Calculated properties

BiZnK (P63/mmc, No. 194) was studied in r2SCAN, where its shear modulus μ equals 16 GPa and its Young's modulus equals 40 GPa.
Within PBE, W3BP2 (Fdd2, No. 43) is found to have a ρ of 12.76 g/cm3, a formation energy ΔE_cp relative to the most competing phases of 82 meV atom⁻¹, an E_coh per atom of 6.72 eV/atom and a density of states at the Fermi level of 0.37 per eV per atom.
Be7Co2Si2 (Cm, No. 8) was studied in PBE, where its net magnetization equals 0.00 Bohr magnetons per atom.
Within r²SCAN+U, Rb2CoF6 (Fm-3m) is found to have a ρ of 3.82 g/cm3.
NiAs-type MnO (P63/mmc, No. 194) (u: 6.2, double counting: following, kelvin: 600) was studied in PBEsol+DMFT at 600 K with U = 6.2 eV, paramagnetic, where its E_g (DMFT, paramagnetic) equals 3.1 eV, its largest PM-state long-lived site magnetic moment along one axis calculated with DMFT equals 4.8 μ_B and its largest unscreened (instantaneous) local moment along one axis within DMFT equals 4.84 μ_B. Experiment gives MnO (manganosite, Fm-3m) a band gap of 3.6 eV.
AlGa3Sm (I-4m2, No. 119) was studied in PBEsol, where its f-electron excitation energy to the unoccupied bands in the Hubbard-I approximation equals 6.0 eV.
Within PBE, As5O6F3 (R3, No. 146) is found to have a ρ of 2.29 g/cm3, a formation energy ΔE_cp relative to the most competing phases of 23 meV atom⁻¹ and an E_coh per atom of 4.10 eV/atom.
KHBPO5 (P1, No. 1) was studied in HSE06, where its computed minimum direct band gap equals 8.24 eV.
CuNa2N (Pbcm, No. 57) was studied in HSE06, where its computed E_gap equals 1.65 eV.
Within HSE06, CrLa2N4 (P21/m, No. 11) is found to have a computed E_gap of 2.70 eV.
Within r2SCAN, Ru2LuCaB4 (Pmn21, No. 31) is found to have a V/N of 12.1 Å3/atom.
Within PBE, Zn2Fe2CsAs3 (P4mm, No. 99) is found to have a net magnetization of 0.00 Bohr magnetons per atom.
CaSHBr (P63mc, No. 186) was studied in r²SCAN+rVV10, where its ΔE_f equals -1.52 eV/atom.
Within r²SCAN+U, Mn2OCl2 (Fddd, No. 70) is found to have a maximum magnetic moment on an individual atom of 4.09 μ_B, a saturation magnetic polarisation J_s of 0.00 T and an energy gain of the FM state over the most stable alternative spin configuration of -62.8 meV per magnetic atom.
ScCs2Br5 (P4/mmm, No. 123) was studied in r²SCAN+rVV10, where its V/N equals 38.9 Å3/atom.
AlZn2AuPo4 (I-4, No. 82) was studied in r²SCAN+rVV10, where its net magnetization equals 0.00 Bohr magnetons per atom.
KSb(BF4)F3 (P3) was studied in PBE, where its net magnetization equals 0.00 Bohr magnetons per atom.
MoLiN2 (R3m, No. 160) was studied in PBEsol, where its ρ equals 5.75 g/cm3 and its density of states at the Fermi level equals 0.66 per eV per atom.
CuBiSe2 (P3m1, No. 156) was studied in r²SCAN+rVV10, where its K_0 equals 68 GPa.
CuNiO2 (R-3m) was studied in a learned potential, on a structure that the potential relaxed and DFT didn't, where its volume of the MLFF-optimized structure without DFT optimization equals 10.32 Å3/atom, its E_f (MLIP energy and geometry, not DFT-relaxed) equals -0.913 eV/atom and its MLP-predicted formation energy with respect to competing phases for a structure relaxed by the MLP only, without DFT equals 85 meV atom⁻¹.
Within r2SCAN, LaFe9Si4 (I4/mcm) is found to have a ΔE_f of -0.29 eV/atom.
Within r²SCAN+U, PdNiNa2O4 (P2/m, No. 10) is found to have a computed minimum direct band gap of 0.58 eV.
SrCaOs4As4 (P4/mmm) (no spin) was studied in r2SCAN, where its V/N equals 19.2 Å3/atom.
Ir3Hf5C (P63/mcm, No. 193) was studied in r2SCAN, where its ρ equals 16.09 g/cm3, its formation energy ΔE_cp relative to the most competing phases equals 81 meV atom⁻¹, its E_coh per atom equals 7.65 eV/atom and its density of states at the Fermi level equals 0.89 per eV per atom.